Task: estimate the SCAN result for a neutral S vacancy (site 2 of 6) in monoclinic Mo$_{3}$S$_{6}$Se$_{2}$W (Cm) (24-atom supercell, referenced to the pure elements) (remark: doubtful: it includes the strain energy of another functional's geometry).
Answer: formation energy E$_{f}$ 3.32 eV

Q: What does GGA-PBEsol give for a neutral Li interstitial in tetragonal O$_{2}$Zr (supercell of 24 atoms, under oxygen-rich conditions)?
A: The formation energy E$_{f}$ is 1.70 eV.

Task: estimate the GGA-PBEsol result for a neutral Ga vacancy (site 2 of 2) in rhombohedral AlGa$_{2}$InO$_{6}$ (R3) (40-atom supercell, referenced to the pure elements).
Answer: formation energy E$_{f}$ 9.41 eV

Task: estimate the r²SCAN result for a neutral Ti-on-Hf antisite in monoclinic HfN$_{4}$TiZr$_{2}$ (P2/m) (32-atom supercell, referenced to the pure elements) (remark: doubtful).
Answer: formation energy E$_{f}$ 0.12 eV

Q: What does MACE-MPA-0 (machine-learned potential) give for a neutral Al vacancy (site 2 of 2) in monoclinic Al$_{2}$Cd$_{3}$O$_{8}$Sn (Cm) (28-atom supercell, referenced to the pure elements)?
A: The formation energy E$_{f}$ is 10.47 eV.

Q: What does GGA-PBEsol give for a neutral Si vacancy in GeSiO4 (P21/c) (36-atom cell, from the pure elements)?
A: The formation energy E$_{f}$ is 14.59 eV.

Task: estimate the SevenNet-l3i5 (machine-learned potential) result for a neutral Si vacancy in orthorhombic CFe$_{2}$SiTh (Cmcm) (30-atom supercell, referenced to the pure elements).
Answer: formation energy E$_{f}$ 3.06 eV

Q: What does GGA-PBEsol give for a neutral Si-on-Pt antisite in tetragonal PtSi$_{4}$ (P4/nbm) (supercell of 40 atoms, under silicon-rich conditions) (remark: doubtful: it includes the strain energy of another functional's geometry)?
A: The formation energy E$_{f}$ is 2.11 eV.

Task: estimate the PBE+D3(BJ) result for a neutral Te vacancy in monoclinic Ba$_{2}$OTe (C2/m) (+0.75% biaxial epitaxial strain on (11$\bar{2}$0) (ordered-phase indexing), 36-atom simulation cell, elemental phases as reference) (remark: doubtful: it includes the strain energy of another functional's geometry).
Answer: formation energy E$_{f}$ 3.51 eV

Q: What does DFT-LDA give for a neutral Al vacancy in orthorhombic AlB$_{2}$Re$_{2}$ (Cmmm) (25-atom supercell, referenced to the pure elements)?
A: The formation energy E$_{f}$ is 1.52 eV.

Q: What does GGA-PBEsol give for a neutral Te vacancy in In2TeSe (P4/mmm) (32-atom cell, from the pure elements) (remark: doubtful: it includes the strain energy of another functional's geometry)?
A: The formation energy E$_{f}$ is 1.26 eV.

Task: estimate the RPBE result for a neutral Al-on-Ni antisite (14-fold site) in tetragonal Al$_{6}$Co$_{2}$IrNi$_{3}$ (I4/mmm) (24-atom supercell, referenced to the pure elements) (remark: doubtful: it includes the strain energy of another functional's geometry).
Answer: formation energy E$_{f}$ 1.44 eV

Task: estimate the DFT-LDA result for a neutral Al vacancy (site 3 of 4) in rhombohedral Al$_{4}$As$_{5}$B (R3m) (40-atom supercell, referenced to the pure elements) (remark: doubtful: it includes the strain energy of another functional's geometry).
Answer: formation energy E$_{f}$ 3.57 eV

Q: What does GGA-PBE give for a neutral Te-on-In antisite (6-fold site) in cubic In$_{3}$Te$_{4}$ (Fd$\bar{3}$m) (supercell of 28 atoms, under indium-rich conditions) (remark: doubtful: it includes the strain energy of another functional's geometry)?
A: The formation energy E$_{f}$ is 2.19 eV.

Q: What does r²SCAN give for a neutral Mg vacancy (6-fold site) in C14 CaMg$_{2}$ (supercell of 36 atoms, under magnesium-rich conditions) (remark: doubtful)?
A: The formation energy E$_{f}$ is 1.10 eV.

Q: What does r²SCAN give for a neutral Sc-on-La antisite in orthorhombic Al$_{2}$LaO$_{6}$Sc (Imm2) (40-atom supercell, referenced to the pure elements)?
A: The formation energy E$_{f}$ is 0.86 eV.